Simulation summary

According to HSE06, copper replacing silicon (Cu_Si) in α-quartz SiO2 (charge +1, spin 2, about C2 symmetry, nucleus: O with 2 Si at 1.61 to 1.62 Å, 4.01 Å from the atom with the most spin, mean of 2 alike) (remark: a lower, rearranged state exists) has a principal component of A(¹⁷O) with the smallest absolute value of 1.35 MHz, a ¹⁷O A-tensor eigenvalue of intermediate magnitude of 1.52 MHz, a largest-magnitude principal value of the ¹⁷O hyperfine tensor of -3.22 MHz and an A_iso^core(¹⁷O) of 1.26 MHz.